Computed values

crystal & case & theory & remark & result \\
\hline
W(CO)6 adsorbed on bare Ni(111) & coverage 1.20 per nm², intact & r²SCAN+rVV10 & at best metastable, as a reacted form is lower in r2SCAN+rVV10 & shortest bond length between an C atom of the adsorbate and an Ni atom of the surface 1.80 Å; shortest bond length between an O atom of the adsorbate and an Ni atom of the surface 2.13 Å; maximum change in W–C bond length upon adsorption 0.192 Å; maximum change in C–O bond length upon adsorption 0.066 Å \\
CH3N(CH3)CH2C(CH3)O on the Al/Ni-terminated (110) surface of NiAl at an initial O coverage of 6.4 atoms nm⁻² & 0.94 nm² surface supercell & rev-vdW-DF2 & the surface itself rearranges; the layer rearranges into a higher form than its reference, and a lower one may exist; the search may have missed a lower arrangement of the layer & closest C(ads)–Ni(surf) contact 2.00 Å; closest O(ads)–Al(surf) contact 1.90 Å; closest N(ads)–Al(surf) contact 2.12 Å; max. C-C bond length (adsorbate) 1.54 Å; C–O bond distance in the adsorbate 1.50 Å; longest C-N bond length in the adsorbate 1.50 Å \\